Simulation summary

According to DFT (r2SCAN), a (100)-oriented surface of TlAlF4 (thallium tetrafluoroaluminate) in #15 (remark: may be polar) has a surface energy of 1.96 J/m².
At the DFT (r2SCAN) level, the zirconium titanium nitride ZrTi2N4 in #63 shows a formation energy from the elements of -1.73 eV/atom.
According to Boltzmann equation in r2SCAN, MgSnAsP in #24 has a relative coherence contribution to the lattice thermal conductivity at 300 K (BTE, r2SCAN) of 0.58 %, a ratio of largest to smallest principal lattice thermal conductivity at 300 K from the phonon Boltzmann equation at the r²SCAN level of 1.08, a r2SCAN BTE phonon thermal conductivity κph in the direction of poorest heat conduction at 300 K of 12.85 W/(m K), a r2SCAN BTE mode-averaged phonon linewidth normalized by frequency at 300 K of 0.79 % and a mean phonon thermal conductivity at 300 K calculated with the r2SCAN functional of 13.4 W/(m K).
According to Boltzmann equation in r2SCAN+rVV10, CsBi5S8 in C2/m has a r2SCAN BTE mode-averaged phonon linewidth normalized by frequency at 300 K of 8.59 %.
At the r2SCAN+rVV10 level, PbSiTe2(10-1) surface in #6 shows a surface energy of 0.37 J/m².
At the DFT (PBEsol) level, Nb4SiTe4 in #55 shows a calculated band gap of 0.00 eV.
According to r2SCAN+U with the gap of HSE06, with independent particles, Na2Mn(SO4)2 in #15 has a film extinction coefficient at 193 nm of 0.01 and an index of refraction of the film at 193 nm of 1.77.
At the hybrid DFT (HSE06) level, the copper gallium aluminum selenide CuGaAl4Se8 in #111 (remark: with a line 84% as strong at 276 cm⁻¹) shows a HSE06 frequency of the most intense IR mode of 363 1/cm.
According to hybrid DFT (HSE06), AgCuCdSiTe4 in #82 has a calculated band gap of 1.12 eV.
At the r2SCAN+rVV10 level, the strontium hafnium antimonide SrHfSb2 in #166 shows a formation energy from the elements of -0.93 eV/atom.
At the DFT (r2SCAN) level, the calcium tin hydride Ca5Sn3H in #140 shows a root-mean-square band velocity at EF of 2.00 10⁵ m/s, an ωp,a of 1.29 eV, a b-axis plasma energy ħω_p of 1.29 eV and a Drude plasma frequency for E ∥ c of 2.06 eV.
According to DFT (r2SCAN), the (11-1) surface of Ag2HgGeSeS3 in Cm has a surface energy of 0.32 J/m².